Computed values

An O atom (bonded to 1 Ga and 2 Zn; 3.25 Å from the defect) at an O vacancy (charge +2; the missing O was bonded to 1 In, 1 Ga and 1 Zn; nearest metals In at 2.2 Å, Ga at 2.4 Å, Zn at 2.7 Å, Zn at 2.8 Å and In at 3.2 Å) in amorphous InGaZnO4 was studied in DFT-r2SCAN (remark: such values missed their lab check; a learned potential made the glass), where its nuclear quadrupole coupling constant C_Q of ¹⁷O equals 4.34 MHz and its asymmetry parameter η of the electric field gradient tensor equals 0.65.